{"formula": "elementary step Al(Me-amd)(CH3)2* → Al(CH3)2* + Me-amd* on the Co(0001) surface", "case": "Me-amd: N,N'-dimethylacetamidinate", "xc": "harmonic transition-state theory on rev-vdW-DF2", "remark": "this method missed its lab check on barriers", "log10 of the forward rate constant in s⁻¹ at 200 °C": 10.4, "log10 of the forward rate constant in s⁻¹ at 300 °C": 10.9, "log10 of the forward rate constant in s⁻¹ at 400 °C": 11.3, "log10 of the reverse reaction rate per site in s⁻¹ at unit coverages and 300 °C": 11.8, "common logarithm of the reaction probability per molecule striking the surface from the gas at 300 °C": 0.0}
{"formula": "(CH3)3CNH2(ads) → CH3C(CH2)(CH3)NH2(ads) + H(ads) on Rh(111) at a CH2CHCH2 precoverage of 3.0 nm⁻²", "case": "1.01 nm² of surface per periodic cell", "xc": "harmonic transition-state theory on rev-vdW-DF2", "remark": "this method missed its lab check on clean surfaces' barriers; the layer rearranges into a higher form than its reference, and a lower one may exist; may be too fast, as any rise to the separated fragments isn't counted", "log10 of the forward rate constant in s⁻¹ at 200 °C": 5.0, "log10 of the forward rate constant in s⁻¹ at 300 °C": 6.3, "log10 of the forward rate constant in s⁻¹ at 400 °C": 7.2}
{"formula": "reaction TiCpCl3* → Ti(cyclo[CCHCHCHCH])Cl3* + H* on Al-terminated γ-TiAl(110) precovered with 6.6 H per nm²", "case": "1.37 nm² of surface per periodic cell", "xc": "harmonic transition-state theory on rev-vdW-DF2", "remark": "this method missed its lab check on clean surfaces' barriers; the layer rearranges into a lower form than its reference; the layer has a lower arrangement that the search missed; counts from the reactant's rearranged layer; the top may be too high, as its layer is in a higher form than the reactant's; may be too fast, as any rise to the separated fragments isn't counted", "log10 of the forward rate constant in s⁻¹ at 200 °C": 0.5, "log10 of the forward rate constant in s⁻¹ at 300 °C": 2.6, "log10 of the forward rate constant in s⁻¹ at 400 °C": 4.0}
{"formula": "the reaction SiH3CH3* → SiH2CH3* + H* on Si/Ti-terminated C54-TiSi2(131) (axes a < b < c)", "xc": "harmonic transition-state theory on RPBE//rev-vdW-DF2", "log10 of the forward rate constant in s⁻¹ at 200 °C": 12.1, "log10 of the forward rate constant in s⁻¹ at 300 °C": 12.2, "log10 of the forward rate constant in s⁻¹ at 400 °C": 12.2, "log10 of the reverse reaction rate per site in s⁻¹ at unit coverages and 300 °C": 7.2, "common logarithm of the reaction probability per molecule striking the surface from the gas at 300 °C": -1.1}
{"formula": "surface reaction cyclo[CCCHCHCHCH](a) → CCHCHCHCHC(a) on the Ir(100) facet", "xc": "harmonic transition-state theory on optB88-vdW//rev-vdW-DF2", "remark": "the same calculation in rev-vdW-DF2 missed its lab check on barriers", "log10 of the forward rate constant in s⁻¹ at 200 °C": -4.8, "log10 of the forward rate constant in s⁻¹ at 300 °C": -1.7, "log10 of the forward rate constant in s⁻¹ at 400 °C": 0.5, "base-10 logarithm of the reverse reaction rate constant in s⁻¹ at 300 °C": 2.1}
{"formula": "reaction SiH2I2* → SiHI2* + H* on Si-terminated NiSi2(111) precovered with 5.2 CH2CHCH2 per nm²", "case": "1.15 nm² of surface per periodic cell", "xc": "harmonic transition-state theory on RPBE//rev-vdW-DF2", "remark": "the surface itself rearranges; the layer has a lower arrangement that the search missed; the search may have missed a lower arrangement of the layer; the barrier may be too low, as DFT didn't follow the whole path; the reactant is unbound in this method, so this means little", "log10 of the forward rate constant in s⁻¹ at 200 °C": -3.1, "log10 of the forward rate constant in s⁻¹ at 300 °C": -0.3, "log10 of the forward rate constant in s⁻¹ at 400 °C": 1.7}
{"formula": "step HCHO* → HCO* + H* on p-cymene-precovered Ru(0001) (0.6 p-cymene/nm²)", "case": "1.59 nm² cell, cymene: p-cymene", "xc": "harmonic transition-state theory on optB88-vdW//rev-vdW-DF2", "remark": "the same calculation in rev-vdW-DF2 missed its lab check on clean surfaces' barriers", "log10 of the forward rate constant in s⁻¹ at 200 °C": 12.4, "log10 of the forward rate constant in s⁻¹ at 300 °C": 12.6, "log10 of the forward rate constant in s⁻¹ at 400 °C": 12.7}
{"formula": "loss of one F atom from adsorbed MoF5 to the Mo(110) surface, leaving MoF4* and F*, at a silicon precoverage of 10.7 atoms per nm²", "case": "1.12 nm² of surface per periodic cell", "xc": "harmonic transition-state theory on RPBE//rev-vdW-DF2", "remark": "a ligand has nearly left the adsorbed molecule; may be too fast, as any rise to the separated fragments isn't counted", "log10 of the forward rate constant in s⁻¹ at 200 °C": 12.5, "log10 of the forward rate constant in s⁻¹ at 300 °C": 12.5, "log10 of the forward rate constant in s⁻¹ at 400 °C": 12.5}
{"formula": "the reaction C6H6* → cyclo[CCHCHCHCHCH]* + H* on Ru/Si-terminated CsCl-type RuSi(110) precovered with 14.4 Si per nm²", "case": "0.97 nm² cell", "xc": "harmonic transition-state theory on r2SCAN+rVV10//rev-vdW-DF2", "remark": "the same calculation in rev-vdW-DF2 missed its lab check on clean surfaces' barriers", "log10 of the forward rate constant in s⁻¹ at 200 °C": -0.8, "log10 of the forward rate constant in s⁻¹ at 300 °C": 1.5, "log10 of the forward rate constant in s⁻¹ at 400 °C": 3.1, "common logarithm of the reaction probability per molecule striking the surface from the gas at 300 °C": -9.4}
{"formula": "loss of the ethylcyclopentadienyl ligand from adsorbed Al(N(CH3)2)2(EtCp), giving Al(N(CH3)2)2* and EtCp*, on Al-terminated Ni2Al3(10-11)", "xc": "harmonic transition-state theory on r2SCAN+rVV10//rev-vdW-DF2", "remark": "the same calculation in rev-vdW-DF2 missed its lab check on barriers; an adsorbate's ring lies on the surface, and has nearly left its metal", "log10 of the forward rate constant in s⁻¹ at 200 °C": 8.8, "log10 of the forward rate constant in s⁻¹ at 300 °C": 9.6, "log10 of the forward rate constant in s⁻¹ at 400 °C": 10.1}
{"formula": "SiH3SiH2(ads) → SiH3(ads) + SiH2(ads) on Mo3Si(110) (Si termination, Si precoverage 14.8 nm⁻²)", "case": "1.35 nm² of surface per periodic cell", "xc": "harmonic transition-state theory on r2SCAN+rVV10//rev-vdW-DF2", "remark": "the same calculation in rev-vdW-DF2 missed its lab check on clean surfaces' barriers; the layer has a lower arrangement that the search missed", "log10 of the forward rate constant in s⁻¹ at 200 °C": 2.4, "log10 of the forward rate constant in s⁻¹ at 300 °C": 4.1, "log10 of the forward rate constant in s⁻¹ at 400 °C": 5.3}
{"formula": "surface reaction CH3CH2CH2C_ads → CH3CH2CHC_ads + H_ads on CoSi2(110), Co/Si termination", "xc": "harmonic transition-state theory on r2SCAN+rVV10//rev-vdW-DF2", "remark": "the same calculation in rev-vdW-DF2 missed its lab check on barriers", "log10 of the forward rate constant in s⁻¹ at 200 °C": 4.6, "log10 of the forward rate constant in s⁻¹ at 300 °C": 6.0, "log10 of the forward rate constant in s⁻¹ at 400 °C": 7.0, "log10 of the reverse reaction rate per site in s⁻¹ at unit coverages and 300 °C": 9.4}
{"formula": "the reaction Ru(chd)* → Ru* + chd* on Al/Ru-terminated RuAl(110)", "case": "chd: 1,3-cyclohexadiene", "xc": "harmonic transition-state theory on r2SCAN+rVV10//rev-vdW-DF2", "remark": "the same calculation in rev-vdW-DF2 missed its lab check on barriers; the slab's lower magnetic state isn't used", "log10 of the forward rate constant in s⁻¹ at 200 °C": 2.3, "log10 of the forward rate constant in s⁻¹ at 300 °C": 4.0, "log10 of the forward rate constant in s⁻¹ at 400 °C": 5.2, "log10 of the reverse reaction rate per site in s⁻¹ at unit coverages and 300 °C": 7.1}
{"formula": "reaction Ni(CH2CHCH2)(Cp)* → Ni(CH2CHCH2)* + (Cp)* on Ni/Si-terminated NiSi(111) precovered with 1.7 CH2CHCH2 per nm²", "case": "1.16 nm² of surface per periodic cell", "xc": "harmonic transition-state theory on optB88-vdW//rev-vdW-DF2", "remark": "the same calculation in rev-vdW-DF2 missed its lab check on clean surfaces' barriers; no saddle, and the path may rise further; may be too fast, as any rise to the separated fragments isn't counted", "log10 of the forward rate constant in s⁻¹ at 200 °C": 8.6, "log10 of the forward rate constant in s⁻¹ at 300 °C": 9.1, "log10 of the forward rate constant in s⁻¹ at 400 °C": 9.5, "log₁₀ of the reaction probability per gas-surface collision at 300 °C, without blocking by the layer": 0.0}
{"formula": "surface reaction CHOH* → COH* + H* over θ-CuAl2(101) (Al/Cu termination)", "xc": "harmonic transition-state theory on r2SCAN+rVV10//rev-vdW-DF2", "remark": "the same calculation in rev-vdW-DF2 missed its lab check on barriers", "log10 of the forward rate constant in s⁻¹ at 200 °C": 0.2, "log10 of the forward rate constant in s⁻¹ at 300 °C": 2.6, "log10 of the forward rate constant in s⁻¹ at 400 °C": 4.3, "log10 of the reverse reaction rate per site in s⁻¹ at unit coverages and 300 °C": 5.5}
{"formula": "reaction Ti(CH3)2Cp2* + H* → Ti(CH3)2(Cp)* + CpH* on N/Ti-terminated TiN(100)", "xc": "harmonic transition-state theory on r2SCAN+rVV10//rev-vdW-DF2", "remark": "the same calculation in rev-vdW-DF2 missed its lab check on barriers; only an estimate, as no saddle converged", "log10 of the forward rate constant in site⁻¹ s⁻¹ at 200 °C and unit coverages": -4.6, "log10 of the forward rate constant in site⁻¹ s⁻¹ at 300 °C and unit coverages": -1.6, "log10 of the forward rate constant in site⁻¹ s⁻¹ at 400 °C and unit coverages": 0.6, "log10 of the reverse reaction rate per site in s⁻¹ at unit coverages and 300 °C": -8.0}
{"formula": "the reaction HF* → F* + H* on Si-terminated HfSi(210) (axes b < c < a)", "xc": "harmonic transition-state theory on rev-vdW-DF2", "remark": "this method missed its lab check on barriers", "log10 of the forward rate constant in s⁻¹ at 200 °C": 13.0, "log10 of the forward rate constant in s⁻¹ at 300 °C": 13.1, "log10 of the forward rate constant in s⁻¹ at 400 °C": 13.1, "log10 of the reverse reaction rate per site in s⁻¹ at unit coverages and 300 °C": 0.9, "common logarithm of the reaction probability per molecule striking the surface from the gas at 300 °C": 0.0}
{"formula": "reaction Ni(CH3CH(CH2)CH3)(tmeda)Cl* → Ni(tmeda)Cl* + CH3CH(CH2)CH3* on Al-terminated NiAl(100)", "case": "tmeda: tetramethylethylenediamine", "xc": "harmonic transition-state theory on optB88-vdW//rev-vdW-DF2", "remark": "the same calculation in rev-vdW-DF2 missed its lab check on barriers; no saddle, as the path falls straight to the products; further bonds break past the saddle", "log10 of the forward rate constant in s⁻¹ at 200 °C": 9.8, "log10 of the forward rate constant in s⁻¹ at 300 °C": 10.3, "log10 of the forward rate constant in s⁻¹ at 400 °C": 10.6, "log10 of the reverse reaction rate per site in s⁻¹ at unit coverages and 300 °C": -17.7}
{"formula": "reaction TaI5* + Al* → TaI4* + AlI* on Al-terminated Al3Ta(110) precovered with 17.2 Al per nm²", "case": "1.4 nm² of surface per periodic cell", "xc": "harmonic transition-state theory on rev-vdW-DF2", "remark": "this method missed its lab check on clean surfaces' barriers; the surface itself rearranges; close to its periodic image, so may depend on the cell's size; the barrier may be too low, as DFT didn't follow the whole path; a lower minimum lies just before the saddle; DFT didn't follow the whole path; may be too fast, as any rise to the separated fragments isn't counted", "log10 of the forward rate constant in site⁻¹ s⁻¹ at 200 °C and unit coverages": 10.2, "log10 of the forward rate constant in site⁻¹ s⁻¹ at 300 °C and unit coverages": 10.7, "log10 of the forward rate constant in site⁻¹ s⁻¹ at 400 °C and unit coverages": 11.0}
{"formula": "reaction Hf(N(CH3)2)4* + H* → Hf(N(CH3)2)3* + HN(CH3)2* on Hf/N-terminated HfN(100)", "xc": "harmonic transition-state theory on RPBE//rev-vdW-DF2", "remark": "the saddle is only one stage's, and another may be higher; a lower minimum lies just before the saddle; DFT didn't follow the whole path", "log10 of the forward rate constant in site⁻¹ s⁻¹ at 200 °C and unit coverages": -6.9, "log10 of the forward rate constant in site⁻¹ s⁻¹ at 300 °C and unit coverages": -3.6, "log10 of the forward rate constant in site⁻¹ s⁻¹ at 400 °C and unit coverages": -1.3}
{"formula": "CH2* dissociation to CH* and H* on the Al/Ir-terminated IrAl(110) surface at a preadsorbed Al(CH3) coverage of 5.9 nm⁻²", "case": "1.02 nm² of surface per periodic cell", "xc": "harmonic transition-state theory on optB88-vdW//rev-vdW-DF2", "remark": "the same calculation in rev-vdW-DF2 missed its lab check on clean surfaces' barriers; the layer rearranges into a higher form than its reference, and a lower one may exist; may be too fast, as any rise to the separated fragments isn't counted", "log10 of the forward rate constant in s⁻¹ at 200 °C": 5.9, "log10 of the forward rate constant in s⁻¹ at 300 °C": 7.2, "log10 of the forward rate constant in s⁻¹ at 400 °C": 8.1}
{"formula": "reaction ZrHF3* + H* → ZrF3* + H2* on Al-terminated D023-ZrAl3(110)", "xc": "harmonic transition-state theory on RPBE//rev-vdW-DF2", "remark": "the saddle is mainly another motion than the bond's breaking", "log10 of the forward rate constant in site⁻¹ s⁻¹ at 200 °C and unit coverages": 1.8, "log10 of the forward rate constant in site⁻¹ s⁻¹ at 300 °C and unit coverages": 4.2, "log10 of the forward rate constant in site⁻¹ s⁻¹ at 400 °C and unit coverages": 5.8, "log10 of the reverse reaction rate per site in s⁻¹ at unit coverages and 300 °C": 6.5}
{"formula": "the reaction SiH3N(CH3)2* → N(CH3)2* + SiH3* on Si-terminated MnP-type RhSi(011) (axes b < a < c) precovered with 3.8 PF3 per nm²", "case": "1.58 nm² cell", "xc": "harmonic transition-state theory on r2SCAN+rVV10//rev-vdW-DF2", "remark": "the same calculation in rev-vdW-DF2 missed its lab check on clean surfaces' barriers; the layer rearranges into a higher form than its reference, and a lower one may exist; an adsorbed state may be short-lived; it may split as it lands; the barrier may be far too high, as the path may not begin at the reactant's lowest pose; only an estimate, as no saddle converged; may be too fast, as any rise to the separated fragments isn't counted", "log10 of the forward rate constant in s⁻¹ at 200 °C": 9.7, "log10 of the forward rate constant in s⁻¹ at 300 °C": 10.2, "log10 of the forward rate constant in s⁻¹ at 400 °C": 10.6}
{"formula": "the reaction cyclo[CH(SiI2)CHCHCHCH]* → cyclo[CH(SiI)CHCHCHCH]* + I* on Si-terminated Mo5Si3(110)", "xc": "harmonic transition-state theory on RPBE//rev-vdW-DF2", "remark": "only an estimate, as no saddle converged", "log10 of the forward rate constant in s⁻¹ at 200 °C": 11.1, "log10 of the forward rate constant in s⁻¹ at 300 °C": 11.3, "log10 of the forward rate constant in s⁻¹ at 400 °C": 11.5}